According to RPBE//rev-vdW-DF2, dissociation of adsorbed CH2CHCH into CHCHCH* and H* on Ni-terminated δ-Ni2Si(100) (lattice parameters b < a < c) bearing 15.3 Si atoms per nm² (simulation cell of 1.05 nm² in the surface plane) has a reverse activation barrier from the separately adsorbed products of 1.26 eV and an E_TS(covered) − E_TS(clean), both relative to the gas phase of 0.40 eV.
According to RPBE//rev-vdW-DF2, H–Si bond scission in adsorbed SiH to give adatoms on fluorine-precovered Ru(0001) (11.8 F atoms/nm²) (simulation cell of 1.02 nm² in the surface plane) (remark: only an estimate, as no saddle converged) has a reverse activation barrier from the separately adsorbed products of 0.84 eV.
At the RPBE//rev-vdW-DF2 level, CCHC* dissociation into CHC* and C* on Rh(211) with 19.7 preadsorbed O atoms per nm² (simulation cell of 1.07 nm² in the surface plane) (remark: the surface itself rearranges; the layer rearranges into a higher form than its reference, and a lower one may exist; an adsorbed state may be short-lived; may include a further rebuilding of the surface) shows a reverse activation barrier from the separately adsorbed products of 1.81 eV.
At the rev-vdW-DF2 level, the Si2H6* → SiH3SiH2* + H* step on Co/Si-terminated CoSi(100) carrying 0.6 preadsorbed 1,4-diisopropyl-1,4-diazabutadiene (iPr-dad) ligands per nm² (1.56 nm² cell, iPr-dad: 1,4-diisopropyl-1,4-diazabutadiene) (remark: this method missed its lab check on clean surfaces' barriers) shows a reverse activation barrier from the separately adsorbed products of 0.97 eV and a saddle-point energy with respect to the gaseous reactant of -2.14 eV.
At the optB88-vdW//rev-vdW-DF2 level, the Si2H6* → SiH3SiH2* + H* step on Ni/Si-terminated NiSi(111) carrying 1.9 preadsorbed N,N'-dimethylacetamidinate (Me-amd) ligands per nm² (1.54 nm² cell, Me-amd: N,N'-dimethylacetamidinate) (remark: the same calculation in rev-vdW-DF2 missed its lab check on clean surfaces' barriers; the layer rearranges into a higher form than its reference, and a lower one may exist; the search may have missed a lower arrangement of the layer; getting through the layer probably has a higher barrier) shows a reverse activation barrier from the separately adsorbed products of 1.51 eV and a saddle-point energy with respect to the gaseous reactant of -0.16 eV.
At the r²SCAN+rVV10//rev-vdW-DF2 level, the surface reaction Al(CH3)3(ads) → Al(CH3)2(ads) + CH3(ads) on Al/Ni-terminated NiAl(110) with preadsorbed Ni at a coverage of 22.4 nm⁻² (simulation cell of 0.94 nm² in the surface plane) (remark: the same calculation in rev-vdW-DF2 missed its lab check on clean surfaces' barriers; may include the slab's own magnetism; an adsorbed state may be short-lived; the surface itself rearranges; the program warned about an electronic state; the layer rearranges into a lower form than its reference) shows a reverse activation barrier from the separately adsorbed products of 0.34 eV.